Calculated properties

1. M'-LuTaO4 (P2/c, monoclinic): PBEsol avg. NN distance at the Ta site (4 neighbors) 1.923 Å